Q: What does HSE06 give for CsKTa₂O₆ (Fm-3m) (remark: doubtful: the cell and its end members may not have kept one structure)?
A: The energy of mixing from KTaO3 and CsTaO3 in the Pm-3m structure is 13.91 meV/atom.